Simulation summary

compound & case & method & remark & lowest principal static dielectric constant & intermediate principal value of the static permittivity tensor & static dielectric constant κ along the highest-permittivity principal axis \\
\hline
perovskite SrZrO3 with 2 K for Sr and 1 O vacancy in 8 formula units & lowest arrangement found, stress-free, space group Pm, pseudocubic axes a ≤ b ≤ c, single domain at 0 K and fixed strain & DFT (LDA) & the same calculation in r2SCAN+rVV10 missed its lab check; the cell is polar, so this may be a frozen ferroelectric's response & 28.3 & 30.8 & 34.2 \\
rutile TiO$_2$ with 2 Ti replaced by Zn and 4 by Sb in a supercell of 12 formula units & lowest arrangement found, stress-free, space group Cmmm, the ideal rutile cell's axes a ≤ b, single domain at 0 K and fixed strain & DFT (LDA) & the same calculation in r2SCAN+rVV10 missed its lab check; undoped rutile TiO2 comes out much too soft & 19.2 & 26.4 & 36.8 \\
anatase TiO2 with 1 In for Ti and 1 V for Ti in 16 formula units & lowest arrangement found, stress-free, space group P1, the ideal anatase cell's axes a ≤ b, single domain at 0 K and fixed strain & DFT (LDA) & the same calculation in r2SCAN+rVV10 missed its lab check; the cell is polar, so this may be a frozen ferroelectric's response & 27.4 & 45.6 & 70.9 \\
8-formula-unit perovskite SrZrO$_3$ cell containing 2 In in place of Zr and 1 vacant O site & lowest-energy config. found, stress = 0, SG Pm, pseudocubic a ≤ b ≤ c, single domain, 0 K, const. strain & r2SCAN+rVV10 with PBEsol's Born charges and ε∞ & this method missed its lab check & 23.9 & 27.6 & 30.7 \\